{"compound": "hydrogen-terminated silicon (111) with one Si-H bond per top-layer atom", "system": "etch step (*Si)SiHCl2 + HF(g) → *SiH + SiHCl2F(g) (HF breaking the last Si-Si back bond), 1.15 nm² cell", "method": "HSE06-D3(BJ)//r²SCAN+rVV10 with a ωB97M-V cluster correction", "remark": "r2SCAN+rVV10 missed its lab check on barriers", "intrinsic activation barrier (referenced to the adsorbed reactants) [eV]": 1.70, "ΔE‡ measured from the separated reactants [eV]": 1.51, "reverse barrier from the adsorbed products [eV]": 2.83}
{"compound": "β-Si3N4(0001) with F and NH coverages of 6.0 and 6.0 nm⁻², respectively", "system": "etch step (*N)SiF3 + *Si-F → *N-*Si + SiF4(g), where the two that stay were already bonded before the step (SiF4 leaving, with a neighbour's F; once the site has reacted with 2 HF), 1.50 nm² cell", "method": "ωB97M-V//r²SCAN+rVV10", "remark": "r2SCAN+rVV10 missed its lab check on barriers; a higher saddle may lie on the way; the saddle covers only part of the step", "Ea [eV]": 2.79, "overall barrier height with desorption, max(Ej − Ei) for state j after state i [eV]": 3.27}
{"compound": "amorphous WO3 with 4.1 OH per nm² (a model of tungsten's native oxide)", "system": "reaction Ru(acac)2(CO)2 → Ru(acac)(CO)2* + acac* (Ru(acac)2(CO)2 = bis(acetylacetonato)dicarbonylruthenium), 1.46 nm² cell", "method": "rev-vdW-DF2//r²SCAN+rVV10", "remark": "r2SCAN+rVV10 missed its lab check on barriers; one patch of a glass that a learned potential made", "ΔE‡ (from the adsorbed state) [eV]": 2.32, "transition-state energy referenced to the reactants at infinite separation [eV]": 1.27}
{"compound": "α-cristobalite SiO2(101) with 4.9 × 10¹⁴ F atoms per cm²", "system": "ligand transfer F* + SiCl4 → Cl* + SiFCl3, which hands Cl to a top Si atom (originally bonded to 3 O and 1 F), 1.63 nm² cell", "method": "HSE06-D3(BJ)//r²SCAN+rVV10", "remark": "r2SCAN+rVV10 missed its lab check on barriers", "ΔE‡ relative to the adsorbed state [eV]": 2.14, "energy of the TS referenced to the separated reactants [eV]": 1.72, "reverse barrier from the adsorbed products [eV]": 2.18, "overall barrier height with desorption, max(Ej − Ei) for state j after state i [eV]": 2.14}
{"compound": "a-Al2O3 with a surface OH coverage of 7.2 per nm²", "system": "reaction O-H* + HfI4 → O-HfI3* + HI, 1.11 nm² cell", "method": "r²SCAN+rVV10", "remark": "this method missed its lab check on barriers; a higher saddle may lie on the way; a lower path may exist; includes a surface proton's move; one patch of a glass that a learned potential made; other bonds change too; the slab has a lower form", "ΔE‡ (from the adsorbed state) [eV]": 0.89}
{"compound": "fluorinated β-Ga2O3 (010) surface with an F coverage of 11.6 nm⁻²", "system": "ligand transfer F* + SiHCl(CH3)2 → Cl* + SiHF(CH3)2, which hands Cl to a top Ga atom (originally bonded to 3 F and 2 O), 1.37 nm² cell", "method": "r²SCAN+rVV10", "remark": "this method missed its lab check on barriers; the surface is metastable, as it has a lower form", "ΔE‡ relative to the adsorbed state [eV]": 0.54, "energy of the TS referenced to the separated reactants [eV]": -0.54, "reverse barrier from the adsorbed products [eV]": 0.09}
{"compound": "zinc-blende ZnS(110), with one H2S for each top Zn, a third of them split into SH and H", "system": "reaction S-H* + HfCl4 → S-HfCl3* + HCl (first ligand exchange), 1.22 nm² cell", "method": "RPBE//r²SCAN+rVV10", "remark": "r2SCAN+rVV10 missed its lab check on barriers", "transition-state energy relative to the adsorbed state [eV]": 0.63, "apparent barrier referenced to separated reactants [eV]": 0.85, "reverse barrier from the adsorbed products [eV]": 0.01, "overall kinetic barrier for reaction and desorption (largest cumulative climb between any state and a later one) [eV]": 0.85}
{"compound": "Cl-covered Ge(111)", "system": "reaction SiH2(g) + Cl* → SiH2Cl* (insertion in a surface bond) at a surface Ge atom, 1.25 nm² cell", "method": "r²SCAN+rVV10", "remark": "not checked against measurements; a barrierless path may exist; other bonds change too; the products lie above the transition state; the saddle covers only part of the step", "E_act, measured from the start of the reaction coordinate [eV]": 1.23}